non-crystalline Ga2O3, Ga atom (bonded to 5 O; 3.11 Å from the defect) at an O vacancy holding one H (charge +1; as H on metal; the missing O was bonded to 3 Ga; nearest metals Ga at 1.6 Å, Ga at 2.8 Å, Ga at 3.0 Å, Ga at 3.1 Å and Ga at 3.3 Å) / LAK on r²SCAN geometries (remark: such values missed their lab check; a learned potential made the glass) / C_Q(⁷¹Ga): -16.8 MHz
hydroxyl-covered m-HfO2(-111) with terminal OH at 2.3/nm², bridging OH at 2.3/nm² and H2O at 2.3/nm², N atom (in C2H7N, which has no bond to the surface; bonded to H and 2 C; accepting an H bond from O, donating an H bond to O) of reacted Hf(NMe2)4 (split into C6H19HfN3 (with H from the slab, on Hf and O) and C2H7N (with H from the slab, with no bond to the surface)), adsorbate coverage of 0.76 per nm² / PBEsol ΔSCF on r²SCAN+rVV10 geometries (remark: not checked against measurements; other products may be lower) / N 1s core-level shift with respect to N bound to 2 C and Hf in gas-phase Hf(NMe2)4: 1.73 eV
amorphous Al2O3 with 7.2 OH per nm², C atom (in a molecule with no bond to the surface; bonded to 3 H and C) of intact adsorbed Pt(MeCp)Me3, coverage 0.90 per nm² / r²SCAN on r²SCAN+rVV10 geometries (remark: one small patch, and a learned potential made the glass; the surface is metastable, as it has a lower form) / C Bader charge (ground state): -0.06 e / Bader charge of C with the core hole (hole charge included): -1.15 e / adsorbate Bader electron gain in the core-hole state (overstates charge transfer): 0.06
Ni impurity at the Σ5 (210)[001] symmetric tilt grain boundary in face-centered cubic Ag, solute on the Ag site 2.2 Å away from the interface plane, boundary area of 0.75 nm² per solute atom / r²SCAN (remark: this method missed its lab check) / segregation energy from substitutional solution in bulk silver (negative when the solute is bound): -0.03 eV
GaAl7N8 (space group Cm), Mn interstitial defect, ordered phase of the alloy / DD-RSH-CAM (remark: a lower state may be missing; less sure for a partly filled d or f shell; this method missed its lab check) / trap level Et − Ev (+2/+3): 0.48 eV / trap depth Ec − Et (+2/+3): 5.51 eV / trap level Et − Ev (+1/+2): 4.37 eV / trap depth Ec − Et (+1/+2): 1.61 eV / trap level Et − Ev (0/+1): 4.94 eV / trap depth Ec − Et (0/+1): 1.04 eV
splitting of surface-bound SiH2I2 into surface-bound SiHI2 and one hydrogen adatom on the Si termination of C54-TiSi2(111) precovered with CH3 at an areal density of 10.3 nm⁻², periodic surface cell of 1.36 square nanometres / optB88-vdW//rev-vdW-DF2 (remark: the same calculation in rev-vdW-DF2 missed its lab check on clean surfaces' barriers; the layer has a lower arrangement that the search missed; the surface itself rearranges; counts from the reactant's rearranged layer; may include a further rebuilding of the surface; the barrier may be too low, as DFT didn't follow the whole path) / transition-state level on the energy profile, with the gas-phase reactant as zero: 0.93 eV
Ru(0001) with no preadsorbed species, band of the C-C stretch of CH bonded to two C and Ru (mixed with the skeletal bend at Ru bonded to two C and 9 Ru; the 2nd highest in wavenumber of 3 such; one mode per cell) at the reacting site before the step C5H5* → C5H4* + H* (earlier: Cp is adsorbed alone), slab model with a cell area of 1.0 nm² / r²SCAN+rVV10 (remark: such values missed their lab check in r2SCAN+rVV10) / band position (harmonic approximation): 1000 cm-1 / ω_harm (D in place of H): 958 cm-1
gaseous Cr(C8H10O2)(CO)3 (C8H10O2 has SMILES COc1cccc(OC)c1), from the crystal with space group Pnma, 8 formula units per primitive cell / rev-vdW-DF2 / dipole moment μ: 6.23 D / lowest harmonic vibrational wavenumber: 29 cm-1 / average length of the Cr–C bonds: 2.096 angstrom
Si3Ge (P-4m2) with V on 2.08% of the Si sites (7.5×10²⁰ cm⁻³), ordered alloy, periodic array of neutral dopants, site beside 2 Si and 2 Ge, at the undoped r2SCAN lattice, site symmetry mm2, no spin-orbit coupling / HSE06 on r²SCAN geometries (remark: not checked against measurements; another form is close in energy, and other methods may prefer it) / mean position of the minority-spin V d resonance in the conduction band with respect to the valence band top: 2.02 eV / lower band edge of the minority-spin V d states inside the conduction band, above EV: 1.41 eV / top of the minority-spin V d-derived conduction-band states, measured from the valence band maximum: 2.63 eV / filling fraction of the minority-spin V d level resonant with the conduction band: 0.0 % / share on V of the minority-spin V d level in the conduction band: 41 %
vacancy on the C sublattice near the nitrided SiO2/4H-SiC interface on the polar faces, 1.3 Å into the 4H-SiC from interface 1, the Si face, (0001), of 4H-SiC against nitrided SiO2, at a site bonded to 4 Si / r²SCAN (remark: one site in one model; the same calculation in HSE06 missed its lab check) / defect level (0/-1) above EV of 4H-SiC: 2.38 eV
O3 adsorbed on low-quartz SiO2(10-10) with 7.6 vicinal silanols per nm², associative (non-dissociative) adsorption at 0.76 nm⁻² / rev-vdW-DF2//r²SCAN+rVV10 (remark: the same calculation in r2SCAN+rVV10 missed its lab check) / adsorption energy, defined as E(adsorbate/surface) − E(surface) − E(free adsorbate): -0.21 eV
Ga replacing As near the interface of Al2O3 on As-terminated GaAs(001), 6.5 Å into the GaAs from interface 2, the lower As-terminated (001) face of GaAs against Al2O3, at a site bonded to 4 Ga / HISS (remark: one site in one model; not converged with the cell's size; the same calculation in HSE06 missed its lab check) / effective Hubbard correlation energy U of the defect at charge 0: 0.51 eV / effective Hubbard correlation energy U of the defect at charge -1: 0.37 eV
decomposition of adsorbed SiBr2Cl2 to adsorbed SiBr2Cl and adsorbed Cl on silicon-terminated HfSi(210) (indexed with b < c < a) / r²SCAN+rVV10//rev-vdW-DF2 (remark: the same calculation in rev-vdW-DF2 missed its lab check; the saddle is mainly another motion than the bond's breaking) / Ea from the adsorbed reactant: 0.38 eV / transition-state level on the energy profile, with the gas-phase reactant as zero: -0.46 eV
SiH2Cl2* on Mo3Si(110) (Si-terminated) with 7.4 Br per nm² pre-adsorbed, periodic surface cell of 1.35 square nanometres / optB88-vdW//rev-vdW-DF2 (remark: the same calculation in rev-vdW-DF2 missed its lab check on clean surfaces) / energy of adsorption (negative = exothermic): -0.41 eV
In-Ga-Zn oxide (amorphous, 3:2:1 metal atomic ratio), O atom (bonded to 2 In and 2 Zn; 3.79 Å from the defect) at an O vacancy (charge 0; the missing O was bonded to 2 In, 1 Ga and 1 Zn; nearest metals Ga at 1.5 Å, In at 2.1 Å, In at 2.6 Å, Zn at 2.9 Å and Zn at 3.0 Å) / LAK on r²SCAN geometries (remark: such values missed their lab check; a learned potential made the glass) / ¹⁷O quadrupole coupling C_Q (eQV_zz/h): 2.54 MHz
amorphous In-Ga-Zn oxide (In:Ga:Zn = 1:4:1), O atom (bonded to 1 In and 2 Ga; 3.10 Å from the defect) at an O vacancy (charge +2; the missing O was bonded to 2 Ga and 1 Zn; nearest metals Zn at 2.0 Å, Ga at 2.3 Å, Ga at 2.6 Å, In at 3.0 Å and Ga at 3.7 Å) / HSE06 on r²SCAN geometries (remark: such values missed their lab check; a learned potential made the glass; includes a lasting rearrangement of the glass) / ¹⁷O quadrupole coupling C_Q (eQV_zz/h): 6.52 MHz
disilicon dinitride oxide (Si2N2O) (space group Cmc2_1), P atom occupying a Si lattice site, net magnetization 0 μB (q = +1), 1 μB (q = 0) / r²SCAN + one-dimensional multiphonon theory with HSE06 coupling (remark: one charge is never the lowest (negative U); from an extrapolated curve; other routes probably dominate; such values missed their lab check badly, and real capture can be far faster) / σn(T = 300 K) for direct multiphonon capture of an electron at a defect of charge +1: 1.2e-15 cm²
clean Si(001)-(2×1) surface, band of the Si-Ge stretch of GeH3 bonded to Si (mixed with the motion of the slab's own bonds; one mode per cell) at the reacting site after the step GeH4(g) → GeH3* + H* (at the two atoms of one dimer (bare Si and bare Si)), slab model with a cell area of 2.4 nm² / GGA-PBEsol (remark: not checked against measurements; the product may have lower forms) / IR band intensity per simulation cell (electric field along the surface normal): 0.1 km/mol
the aqueous equilibrium [Zn(H2O)6]²⁺ + C5H7NO4²⁻ ⇌ [Zn(C5H7NO4)(H2O)3] + 3 H2O, ligand, in any protonation state: L-glutamate / r²SCAN-D4/SMD//B3LYP-D4 with no outer waters (remark: the same calculation in ωB97M-V/SMD missed its lab check; the method's mean absolute error on like measurements is 10.1 log units) / log10 of the complex formation constant at 25 °C: 17.2
InAl3As4 (space group P-43m), Hf on Al's site, an ordered alloy, with the pure elements as reservoirs / rev-vdW-DF2 with HSE06 band edges (remark: not checked against measurements) / defect formation energy E^f for a mid-gap Fermi level: 1.02 eV / most stable charge state with the Fermi level at midgap: 1 e
Al7BN8 (space group Cm), C atom occupying a N lattice site, ordered alloy structure, 2a position with a local environment of 1 B and 3 Al, site–neighbour distances averaging 1.83 Å / r²SCAN / number of unpaired electrons in the +5 charge state: 0.0
initially bare m-WO3(001) after adsorption of 0.9 HF/nm², in-plane supercell area: 1.08 nm2 / r²SCAN+rVV10 / total number of ruptured back bonds in the cell: 0
zinc-blende InP (space group F-43m), interstitial O, neutral / r²SCAN + T-matrix (remark: not checked against measurements; rough, as an atom is too loosely held to be harmonic) / frequency of the lowest phonon-scattering resonance, sharp or broad, determined from scattering phase shifts: 0.90 THz
wurtzite aluminium nitride, Hf–vacancy defect pair (Hf_Al–v_Al), charge -1, spin 1/2, about C1 symmetry, nucleus: Al with 4 N at 1.88 to 1.90 Å, 4.6 Å from the atom with the most spin / HSE06 / aluminum-27 nuclear quadrupole coupling eQV_zz/h: 1.87 MHz / EFG asymmetry parameter η: 0.23 / Voronoi atomic spin population ρ: 0.004 electrons / atomic s spin population ρs (PAW sphere): 0.001 electrons / integrated p spin density inside the atomic PAW sphere: 0.002 electrons / integrated d spin density inside the atomic PAW sphere: 0.001 electrons